Calculated properties

formula, symmetry, system, functional, result
Ni₂RhFe, "I4/mmm, tetragonal", "(100) slab, d_slab = 3.6 Å", r2SCAN, γ_surf 2.45 J/m2
CoIr₂Ru, "I4/mmm, tetragonal", "(100) slab, d_slab = 3.7 Å", PBEsol, γ_surf 3.29 J/m2
NbWRu2O8, Pmmm, -, PBEsol, density of states N(E) averaged over approximately EF ± 0.4 eV 0.571 states/eV per atom
CaZnPb, P63mc, "(10-10) surface, 12.2 Å film", r2SCAN, nearest-neighbor distance averaged over all atoms 2.895 Å; film thickness (nucleus to nucleus) 11.33 Å; shortest interatomic contact 2.747 Å